Within r2SCAN, TaVC₂ (P4/mmm) (fixed TaNbC₂ cell) is found to have an electronic DOS in a window of about ±0.2 eV centered on the Fermi energy of 0.566 states/eV per atom, a mean Fermi velocity ⟨v_F⟩ of 4.788 10⁵ m/s, a Hill shear modulus of 171.3 GPa, a Young's modulus (Voigt–Reuss–Hill average) of 406.2 GPa, an elastic stiffness coefficient c11 of 452.2 GPa and an elastic stiffness coefficient c12 of 95.11 GPa.